Calculated properties

When gaseous MoCl4(OtBu) (name: (tert-butoxo)tetrachloromolybdenum) is calculated with G0W0@ωB97X-D3(BJ)//ωB97X-D3(BJ) (remark: not checked against measurements), the binding energy of occupied level 25 counted down from the HOMO, degenerate levels counted once is 26.3 eV and the binding energy of occupied level 26 counted down from the HOMO, degenerate levels counted once is 31.9 eV. When gaseous Co(MeCp)(chd) (name: (1,3-cyclohexadiene)(methylcyclopentadienyl)cobalt) is calculated with G0W0@ωB97X-D3(BJ)//ωB97X-D3(BJ) (remark: not checked against measurements), the binding energy of occupied level 25 counted down from the HOMO, degenerate levels counted once is 22.3 eV, the binding energy of occupied level 26 counted down from the HOMO, degenerate levels counted once is 22.8 eV, the binding energy of occupied level 27 counted down from the HOMO, degenerate levels counted once is 23.7 eV, the binding energy of occupied level 28 counted down from the HOMO, degenerate levels counted once is 25.9 eV and the binding energy of occupied level 29 counted down from the HOMO, degenerate levels counted once is 27.0 eV.